Simulation summary

kalsilite (AlKSiO4) (P6_3, no. 173), -2% biaxial strain in the (11-20) plane / PBEsol (remark: doubtful) / directionally averaged hole effective mass (harmonic mean) 1.983 mₑ
Sn4S7Se (Cm), +2% uniaxial strain along [001], other dimensions held / LDA / directionally averaged hole effective mass (harmonic mean) 0.368 mₑ / strain energy per atom 3.602 meV per atom / uniaxial tensile stress (negative in compression) 2.585 GPa
Y2TaNbO8 (C2) / PBEsol / directionally averaged hole effective mass (harmonic mean) 1.801 mₑ
ZrGeSi2O8 (I-4, no. 82), +1.5% biaxial strain in the (001) plane / PBEsol (remark: doubtful) / directionally averaged hole effective mass (harmonic mean) 1.234 mₑ
GaBN2 (P3m1, no. 156) / LDA / directionally averaged hole effective mass (harmonic mean) 0.727 mₑ
cubic perovskite PbKBr3 / SCAN / directionally averaged hole effective mass (harmonic mean) 0.156 mₑ
MgO, +3% uniaxial strain along [111] / PBEsol+D3 / directionally averaged hole effective mass (harmonic mean) 0.842 mₑ
SnGe2SiO8 (P2) / PBE (remark: doubtful) / directionally averaged hole effective mass (harmonic mean) 2.084 mₑ
Mo3WS6Se2 (Pm, no. 6), +1% uniaxial strain along [010] / GFN1-xTB (tight binding) (remark: doubtful: it relaxed to a cell whose proportions differ from the given one's by over 8%) / directionally averaged hole effective mass (harmonic mean) 0.950 mₑ / strain energy per atom 0.813 meV per atom / uniaxial tensile stress (negative in compression) 1.420 GPa
Sn3GeO8 (Cmmm, no. 65), -1% uniaxial strain along [010] / PBE / directionally averaged hole effective mass (harmonic mean) 1.539 mₑ
Y2GeSiO7 (Cm, no. 8) / mBJ (remark: doubtful) / directionally averaged hole effective mass (harmonic mean) 3.836 mₑ
Al7P3As4 (C2, no. 5), +2% biaxial strain in the (001) plane / PBE / directionally averaged hole effective mass (harmonic mean) 0.273 mₑ / strain energy per atom 7.328 meV per atom / mean biaxial stress (tension positive) 2.611 GPa
MgPbSSe (P3m1, no. 156) / PBE / directionally averaged hole effective mass (harmonic mean) 3.439 mₑ
Pb2MoO5 (C2/m), +2% uniaxial strain along [010] / LAK / directionally averaged hole effective mass (harmonic mean) 2.238 mₑ
Ti2MnCdO6 (R3, no. 146) / LDA+U (remark: doubtful) / directionally averaged hole effective mass (harmonic mean) 4.445 mₑ
NbTaAl2O8 (Cm, no. 8), +1.5% biaxial strain in the (001) plane, other dimensions held / PBE (remark: doubtful) / directionally averaged hole effective mass (harmonic mean) 3.123 mₑ
InSc4YN6 (Cm, no. 8), -4.5% uniaxial strain along [010] / PBEsol / directionally averaged hole effective mass (harmonic mean) 0.603 mₑ / strain energy per atom 27.85 meV per atom / uniaxial tensile stress (negative in compression) -17.25 GPa
TaYO4 (P-4m2, no. 115) / r2SCAN / directionally averaged hole effective mass (harmonic mean) 1.386 mₑ
AuCu2I3 (P3m1), -2.4% uniaxial strain along [11-20] / GLLB-SC / directionally averaged hole effective mass (harmonic mean) 0.481 mₑ
GeBiSbS4 (R3m), +1% biaxial strain in the (0001) plane / LDA / directionally averaged hole effective mass (harmonic mean) 0.314 mₑ / strain energy per atom 1.495 meV per atom / mean biaxial stress (tension positive) 1.064 GPa
orthorhombic SiSe2 (Ibam), +0.5% biaxial strain in the (100) plane / LDA / directionally averaged hole effective mass (harmonic mean) 1.109 mₑ / strain energy per atom 0.264 meV per atom / mean biaxial stress (tension positive) 0.320 GPa
GeSc4Te7 (P-3m1, no. 164) / r2SCAN+rVV10 / directionally averaged hole effective mass (harmonic mean) 0.444 mₑ / Voigt–Reuss–Hill shear modulus 20.49 GPa / VRH Young's modulus 50.67 GPa / elastic constant C11 79.13 GPa / elastic constant C12 19.52 GPa
Sn3Se4S2, 2D slab, -1% uniaxial strain in its plane, at right angles to a shortest lattice vector / r2SCAN / directionally averaged hole effective mass (harmonic mean) 0.409 mₑ / strain energy per atom 0.914 meV per atom / σ2D (uniaxial, tensile positive) -0.695 N/m
AlGa2ScO6 (R3, no. 146) / LDA / directionally averaged hole effective mass (harmonic mean) 2.159 mₑ